| Formula | System | Method | Remark | In 3d XPS binding energy shift vs. the mean over In atoms in the defect-free film [eV] |
|---|---|---|---|---|
| InGaZnO₄ in a low-density amorphous state at 5.53 g/cm³ | In atom (neighbours O at 2.13, 2.17, 2.17, 2.21 and 2.35 Å; nearest metal Zn at 3.06 Å; 2.86 Å from the defect) at interstitial H (charge +1; as a hydroxyl; nearest metals In at 2.6 Å, In at 2.6 Å, In at 2.7 Å, Ga at 2.8 Å and Ga at 2.8 Å) | HSE06 ΔSCF on r²SCAN geometries | not checked against measurements; a learned potential made the glass; includes a lasting rearrangement of the glass; without the cell's charged background, about 0.2 eV higher per unit of positive charge | 0.73 |